{"formula": "Ag₂Mg₄La", "sg": "P4₂/mnm, no. 136", "xc": "r2SCAN meta-GGA", "volume [A^3/atom]": 23}
{"formula": "SnZnHfMg", "sg": "Pmmm, no. 47", "xc": "r2SCAN meta-GGA", "volume [A^3/atom]": 19}
{"formula": "UAc₂Cs₃S₆", "sg": "C2/m, no. 12", "xc": "r²SCAN+rVV10", "volume [A^3/atom]": 33}
{"formula": "FeLaBC", "sg": "P4/nmm, no. 129", "xc": "r2SCAN meta-GGA", "volume [A^3/atom]": 15}